DFT results

[PET-OMat-S (machine-learned potential)] tetragonal O1 Zr1 [P4/nmm, No. 129]: lowest zone-center optical phonon frequency (negative if imaginary) = 161.9 cm-1
[r2SCAN-L] orthorhombic Ni1 Sb1 Sc2 [Amm2, No. 38]: density of states within about 0.2 eV of the Fermi energy = 0.578 states/eV per atom, ⟨vF⟩ = 2.902 10⁵ m/s
[DFT (PBEsol)] monoclinic Cl1 F3 H2 Na2 [Pm, No. 6], +4.5% isotropic strain within the (001) plane (remark: without LO-TO splitting): ω_max(Γ) = 2115 cm-1
[HSE06 hybrid DFT] tetragonal ordered In0.2Al0.8Sb [I-4, No. 82] (remark: without LO-TO splitting): ω_max(Γ) = 315 cm-1